Simulation summary

formula & symmetry & case & functional & remark & result \\
\hline
beryllium zinc telluride (BeZnTe2) & P3m1, trigonal & - & DFT-PBEsol & - & elastic constant C13 26.78 GPa; elastic constant C33 121.2 GPa; elastic constant C44 25.04 GPa; Poisson's ratio (Hill average) 0.266; longitudinal speed of sound in a polycrystal 4.150 km/s; transverse speed of sound in a polycrystal 2.342 km/s \\
intermetallic RhCo4Ga5 & P4/mmm, tetragonal & (110)-oriented surface, 8.2 Å thick layer & DFT-r2SCAN & doubtful & surface energy 1.5 J/m2 \\
intermetallic MnFe2Co3 & P4/mmm, tetragonal & - & DFT-PBEsol & - & density of states within about 0.2 eV of the Fermi level 0.537 states/eV per atom; spin polarisation near the Fermi level 19.16 %; shear modulus (Hill average) 117.5 GPa; Young's modulus (Hill average) 297.6 GPa; elastic constant C11 327.2 GPa; elastic constant C12 158.5 GPa \\
FeAsSe & P21/c & (010) surface, 14.5 Å film & r²SCAN+rVV10 & - & ionization energy 4.8 eV \\
intermetallic Nb5Co & Cmmm, orthorhombic & (010)-oriented surface, 13.3 Å thick layer & DFT-r2SCAN & - & mean distance to the nearest neighbour 2.666 Å; distance between the film's outermost nuclei 11.12 Å; shortest distance between two atoms 2.538 Å \\
intermetallic SrAg2Zn & R3m, rhombohedral & - & MVS & - & density of states within about 0.4 eV of the Fermi level 0.440 states/eV per atom \\
NbIr3 & Pm-3m & W substituting for Nb, 1 in 8 & PET-OMat-S (machine-learned potential) & - & substitution energy 1.1 eV \\
Ge4Si5C3 & P3m1, trigonal & neutral antisite Ge on the C sublattice (GeC) (site 2 of 3), 36 atoms per supercell, pure elements as reference & DFT-r2SCAN & - & formation energy -1.2 eV \\